Calculated properties

Formula & Symmetry & System & Functional & Result \\
\hline
cubic IrGe & P2$_{1}$3 & - & PBEsol & lowest optical phonon frequency at Γ (imaginary shown as negative) 91.58 cm^-1 \\
rock salt PbTe & - & uniaxial [111] strain of +2.4% & PBEsol & lowest optical phonon frequency at Γ (imaginary shown as negative) 31.73 cm^-1 \\
monoclinic GaSc$_{5}$N$_{6}$ & P2/m & - & MACE-MPA-0 (machine-learned potential) & lowest optical phonon frequency at Γ (imaginary shown as negative) 77.61 cm^-1 \\
monoclinic GaInAgMg & Cm & - & PBEsol & lowest optical phonon frequency at Γ (imaginary shown as negative) 85.53 cm^-1; λ$_{e}$-ph 0.474; average distance an electron travels between collisions at 300 K 11.34 nm \\
rhombohedral Zn$_{2}$Pb$_{3}$S$_{5}$ & R-3m & - & PET-OMAD-S (machine-learned potential) & lowest optical phonon frequency at Γ (imaginary shown as negative) 34.23 cm^-1 \\
ZnCd2Al3Bi3Se3 & Cm & on the lattice of ZnCd2Al3Bi3Te3 & r2SCAN & lowest optical phonon frequency at Γ (imaginary shown as negative) 42.10 cm^-1 \\
MgCu2SiSeTe3 & Cm & +2.25% biaxial strain in the (001) plane, other dimensions held & HISS & lowest optical phonon frequency at Γ (imaginary shown as negative) 58.58 cm^-1 \\
orthorhombic WMoGe$_{2}$Si$_{2}$ & Cmmm & - & PET-OMAD-S (machine-learned potential) & lowest optical phonon frequency at Γ (imaginary shown as negative) 166.3 cm^-1 \\